crystal	symmetry	theory	result
KBaPS4	Pnma	r²SCAN+rVV10	mean Bader charge on potassium atoms 0.86 e; mean Bader charge on barium atoms 1.51 e; mean Bader charge on phosphorus atoms 1.60 e; mean Bader charge on sulfur atoms -0.99 e
monoclinic RhNb8Ti2	C2/m, No. 12	r2SCAN	mean Bader charge on titanium atoms 0.90 e; mean Bader charge on niobium atoms -0.02 e; mean Bader charge on rhodium atoms -1.66 e
PdP2S6	C2	r²SCAN+rVV10	mean Bader charge on palladium atoms 0.59 e; mean Bader charge on phosphorus atoms 1.31 e; mean Bader charge on sulfur atoms -0.54 e
Ce(CO3)F	P-62c	r²SCAN+U	mean Bader charge on cerium atoms 2.34 e; mean Bader charge on carbon atoms 2.39 e; mean Bader charge on oxygen atoms -1.31 e; mean Bader charge on fluorine atoms -0.79 e
tetragonal Ba5Si2Bi	I4/mcm, No. 140	r2SCAN	mean Bader charge on barium atoms 1.10 e; mean Bader charge on silicon atoms -1.69 e; mean Bader charge on bismuth atoms -1.92 e
hexagonal Pt7Ca10Si3	P63/mcm, No. 193	r2SCAN	mean Bader charge on calcium atoms 1.36 e; mean Bader charge on platinum atoms -2.02 e; mean Bader charge on silicon atoms 0.21 e
monoclinic AlLiSi4O10	P2/c, No. 13	r2SCAN	mean Bader charge on lithium atoms 0.90 e; mean Bader charge on aluminum atoms 2.59 e; mean Bader charge on silicon atoms 3.37 e; mean Bader charge on oxygen atoms -1.69 e
monoclinic TlNaK2Cl6	P21/c, No. 14	r²SCAN+rVV10	mean Bader charge on potassium atoms 0.87 e; mean Bader charge on sodium atoms 0.88 e; mean Bader charge on thallium atoms 1.41 e; mean Bader charge on chlorine atoms -0.67 e
orthorhombic Cd2OS	Pnma, No. 62	r2SCAN	mean Bader charge on cadmium atoms 1.10 e; mean Bader charge on oxygen atoms -1.21 e; mean Bader charge on sulfur atoms -0.99 e
orthorhombic AlZn2Pd3	Cmmm, No. 65	r2SCAN	mean Bader charge on palladium atoms -0.94 e; mean Bader charge on zinc atoms 0.46 e; mean Bader charge on aluminum atoms 1.89 e
ThAu2Al2	P4/nmm	r2SCAN	mean Bader charge on thorium atoms 1.84 e; mean Bader charge on gold atoms -2.58 e; mean Bader charge on aluminum atoms 1.66 e
tetragonal HgRb2GeO4	I-4, No. 82	r2SCAN	mean Bader charge on rubidium atoms 0.85 e; mean Bader charge on mercury atoms 0.97 e; mean Bader charge on germanium atoms 2.38 e; mean Bader charge on oxygen atoms -1.27 e
hexagonal SnPtRh	P63/mmc, No. 194	r2SCAN	mean Bader charge on rhodium atoms -0.45 e; mean Bader charge on platinum atoms -0.54 e; mean Bader charge on tin atoms 0.98 e
Sr6PtAg2	P21/c	r2SCAN	mean Bader charge on strontium atoms 1.05 e; mean Bader charge on platinum atoms -2.27 e; mean Bader charge on silver atoms -2.03 e
triclinic AuNa2SbCl6	P1, No. 1	r²SCAN+rVV10	mean Bader charge on sodium atoms 0.89 e; mean Bader charge on gold atoms 0.34 e; mean Bader charge on antimony atoms 1.67 e; mean Bader charge on chlorine atoms -0.63 e
Li2MnPoO6	Pnn2	r2SCAN	mean Bader charge on lithium atoms 0.91 e; mean Bader charge on manganese atoms 2.01 e; mean Bader charge on polonium atoms 2.96 e; mean Bader charge on oxygen atoms -1.13 e
monoclinic Rh4La3Ge2	C2/m, No. 12	r2SCAN	mean Bader charge on lanthanum atoms 1.48 e; mean Bader charge on rhodium atoms -0.98 e; mean Bader charge on germanium atoms -0.26 e
Cu3Te2Se	Imm2	r2SCAN	mean Bader charge on copper atoms 0.31 e; mean Bader charge on tellurium atoms -0.18 e; mean Bader charge on selenium atoms -0.57 e
Ag2SbBS4	Pmn21	r2SCAN	mean Bader charge on silver atoms 0.43 e; mean Bader charge on antimony atoms 1.22 e; mean Bader charge on boron atoms 1.61 e; mean Bader charge on sulfur atoms -0.92 e
BaHgP2O7	P-1	r2SCAN	mean Bader charge on barium atoms 1.71 e; mean Bader charge on mercury atoms 1.23 e; mean Bader charge on phosphorus atoms 3.86 e; mean Bader charge on oxygen atoms -1.52 e
rhombohedral Cu6Pd12Se	R-3, No. 148	r2SCAN	mean Bader charge on palladium atoms -0.12 e; mean Bader charge on copper atoms 0.26 e; mean Bader charge on selenium atoms -0.09 e
CsGaAsH	P3m1	r²SCAN+rVV10	mean Bader charge on cesium atoms 0.75 e; mean Bader charge on gallium atoms 0.76 e; mean Bader charge on arsenic atoms -0.99 e; mean Bader charge on hydrogen atoms -0.52 e
SrTa2O6	P4/mmm	r2SCAN	mean Bader charge on strontium atoms 1.64 e; mean Bader charge on tantalum atoms 3.07 e; mean Bader charge on oxygen atoms -1.30 e
monoclinic Ga2Pt8Nb	C2/m, No. 12	r2SCAN	mean Bader charge on niobium atoms 1.75 e; mean Bader charge on platinum atoms -0.45 e; mean Bader charge on gallium atoms 0.93 e
monoclinic AlSiO4H	P21/c, No. 14	r2SCAN	mean Bader charge on aluminum atoms 2.60 e; mean Bader charge on hydrogen atoms 0.64 e; mean Bader charge on silicon atoms 3.33 e; mean Bader charge on oxygen atoms -1.64 e
monoclinic Sc6C2NS2	C2/m, No. 12	r2SCAN	mean Bader charge on scandium atoms 1.60 e; mean Bader charge on carbon atoms -2.28 e; mean Bader charge on nitrogen atoms -1.96 e; mean Bader charge on sulfur atoms -1.53 e
monoclinic PuPbK2Te4	P2/m, No. 10	r²SCAN+rVV10	mean Bader charge on potassium atoms 0.79 e; mean Bader charge on lead atoms 0.79 e; mean Bader charge on plutonium atoms 1.65 e; mean Bader charge on tellurium atoms -1.01 e
monoclinic Ga3V8	C2/m, No. 12	r2SCAN	mean Bader charge on vanadium atoms 0.33 e; mean Bader charge on gallium atoms -0.89 e
rhombohedral Co3FeMg2	R-3m, No. 166	r2SCAN	mean Bader charge on magnesium atoms 1.58 e; mean Bader charge on iron atoms -0.51 e; mean Bader charge on cobalt atoms -0.88 e
monoclinic BiRaBS4	C2/m, No. 12	r²SCAN+rVV10	mean Bader charge on radium atoms 1.57 e; mean Bader charge on bismuth atoms 1.29 e; mean Bader charge on boron atoms 1.80 e; mean Bader charge on sulfur atoms -1.17 e
C17H15BrF3NO3	P21	r²SCAN+rVV10	mean Bader charge on carbon atoms 0.13 e; mean Bader charge on hydrogen atoms 0.11 e; mean Bader charge on oxygen atoms -0.71 e; mean Bader charge on nitrogen atoms 0.43 e; mean Bader charge on bromine atoms -0.08 e; mean Bader charge on fluorine atoms -0.68 e
monoclinic C5H8ClN3	C2/m, No. 12	r²SCAN+rVV10	mean Bader charge on carbon atoms 0.41 e; mean Bader charge on hydrogen atoms 0.33 e; mean Bader charge on nitrogen atoms -1.30 e; mean Bader charge on chlorine atoms -0.78 e